DFT results

[DFT-PBEsol] NaInW2O8 (sodium indium double tungstate) in P2, in the CuInW2O8 lattice: calculated smallest direct gap = 3.151 eV
[DFT (r2SCAN)] Zr4Hf3N7 in C2/m, (100)-plane biaxial strain: +1%: density of states within about 0.4 eV of the Fermi level = 0.319 states/eV per atom
[SevenNet-l3i5 (machine-learned potential)] NbPb2ScO6 in Pmm2, (010)-plane biaxial strain: -3%: volume = 14 Å³ per atom
[rVV10] ReWTe4 in P-6m2, 1 GPa: net magnetic moment = 0.1 μB per atom
[DFT-PBEsol] SnGeSSe in Pm, (001)-plane biaxial strain: +2%: hole mass (harmonic mean over directions) = 0.382 m_e
[HSE06@PBE] antifluorite dilithium telluride, 0.5 GPa: calculated band gap = 3.1 eV
[DFT-PBE] Nb2Ti5N7 in C2/m, (010)-plane biaxial strain: +1.5%: longest distance from N to its first shell of neighbours = 2.212 Å, strain normal to the (010) plane = -0.991 %
[PET-OMat-S (machine-learned potential)] MgGeN2 (magnesium germanium nitride) in P3m1, 2 GPa: lowest optical phonon at the zone centre (negative if imaginary) = 141.8 cm⁻¹